Calculations on trigonal CsLaCu2Sb2 (P-3m1) with r2SCAN yield a theoretical density of 6.00 g/cm3, an energy relative to competing phases of 18 meV/atom, an E_coh of 3.61 eV/atom and a Fermi-level density of states of 0.14 per eV per atom.
With r2SCAN, we obtain for the monoclinic Ba2Rh5B4 (20-1) surface (C2/m) a workfunction of 2.27 eV.
With r2SCAN, we obtain for wurtzite GeSi a volume per atom of 21.3 A^3/atom.
With r2SCAN+rVV10, we obtain for the rhombohedral Ba2Pt (0001) surface (R-3m) a workfunction of 2.62 eV.